Computed values

[DD-PBE0 on HSE06 geometries] diamond cubic Si, aluminum on a lattice site adjacent to nitrogen on a lattice site, charge -1, spin 1/2, about Cs symmetry, nucleus: Si with 4 Si at 2.35 to 2.36 Å, 3.75 Å from the atom with the most spin, mean of 2 alike: net spin within the atom's Voronoi cell = 0.036 electrons
[hybrid DFT (HSE06)] monoclinic HfO₂ [P2₁/c, No. 14], ruthenium interstitial, charge +3, spin 1/2, about Ci symmetry, nucleus: Hf with 7 O at 2.03 to 2.28 Å and 1 Ru at 2.58 Å, 2.58 Å from the atom with the most spin, mean of 2 alike: net spin within the atom's Voronoi cell = -0.004 electrons, N_d↑ − N_d↓ in the atom's PAW sphere = -0.004 electrons
[hybrid DFT (HSE06)] α-quartz SiO2 [P3221], Hf on Si's site next to interstitial H, charge 0, spin 1/2, about C1 symmetry, nucleus: Si with 4 O at 1.60 to 1.62 Å, 3.7 Å from the atom with the most spin (remark: this charge is never the stable one): net spin within the atom's Voronoi cell = 0.003 electrons, net s-electron spin within the atom's projector augmented-wave sphere = 0.001 electrons, l = 1 component of the spin population in the atom's PAW sphere = 0.001 electrons, N_d↑ − N_d↓ in the atom's PAW sphere = 0.001 electrons
[r²SCAN on HSE06 geometries] beta-Si₃N₄, phosphorus substitutional on silicon adjacent to a hydrogen interstitial, charge +1, spin 1/2, about C1 symmetry, nucleus: Si with 4 N at 1.72 to 1.78 Å, 2.7 Å from the atom with the most spin, mean of 2 alike (remark: this charge is never the stable one): net spin within the atom's Voronoi cell = -0.001 electrons
[PBEsol on HSE06 geometries] 4H-SiC, carbon self-interstitial, 4H polytype, charge -1, spin 1/2, about Cs symmetry, nucleus: Si with 4 C at 1.78 to 1.90 Å, 1.78 Å from the atom with the most spin, the lower in isotropic coupling's size of 2 such: net spin within the atom's Voronoi cell = 0.014 electrons
[r²SCAN on HSE06 geometries] sinoite (Si₂N₂O), vacant oxygen site adjacent to a vacant oxygen site, charge -1, spin 1/2, about Cs symmetry, nucleus: Si with 3 N at 1.76 to 1.83 Å and 1 Si at 2.44 Å, with the most spin, mean of 2 alike: net spin within the atom's Voronoi cell = 0.167 electrons
[hybrid DFT (HSE06)] wurtzite ZnO, silver substitutional on zinc, charge +1, spin 1, about Cs symmetry, nucleus: Ag with 4 O at 2.08 to 2.13 Å, part of the defect and with the most spin: net spin within the atom's Voronoi cell = 0.604 electrons, net s-electron spin within the atom's projector augmented-wave sphere = -0.013 electrons, l = 1 component of the spin population in the atom's PAW sphere = 0.010 electrons, N_d↑ − N_d↓ in the atom's PAW sphere = 0.587 electrons, f-electron spin density integrated over the atomic PAW sphere = 0.001 electrons
[r²SCAN on HSE06 geometries] zircon-type HfSiO₄, aluminum substitutional on silicon, charge 0, spin 1/2, about Cs symmetry, nucleus: Si with 4 O at 1.62 to 1.63 Å, 3.29 Å from the atom with the most spin (remark: a lower, rearranged state exists): net spin within the atom's Voronoi cell = -0.001 electrons
[DD-PBE0 on HSE06 geometries] rutile (TiO₂), hydrogen interstitial, charge 0, spin 1/2, about C1 symmetry, nucleus: Ti with 6 O at 1.88 to 2.02 Å, 2.83 Å from the atom with the most spin: net spin within the atom's Voronoi cell = 0.160 electrons
[r²SCAN on HSE06 geometries] HfZrO4 [Pc], Ti on Hf's site, polar orthorhombic phase, Hf and Zr in alternate (001) planes, charge +1, spin 1/2, about C1 symmetry, nucleus: Hf with 7 O at 2.09 to 2.24 Å, 2.13 Å from the atom with the most spin (remark: a lower, rearranged state exists): net spin within the atom's Voronoi cell = -0.009 electrons
[hybrid DFT (HSE06)] InGaZnO₄ [P2/m, No. 10], tungsten substitutional on indium adjacent to a vacant gallium site, Ga and Zn ordered in rows, charge +1, spin 1/2, on the In site with 6 O at a mean 2.19 Å, about C1 symmetry, nucleus: W with 7 O at 1.79 to 2.41 Å, part of the defect, 4.52 Å from the atom with the most spin (remark: not fully relaxed): net spin within the atom's Voronoi cell = 0.000 electrons